formula	case	theory	surface relaxation Δz of the outer Mg atoms (relative to the slab center, outward positive) [Å]	surface relaxation Δz of the outer Se atoms (relative to the slab center, outward positive) [Å]
B4 MgSe	(10-10) surface plane, terminated by MgSe over MgSe	r2SCAN+rVV10	-0.52	0.17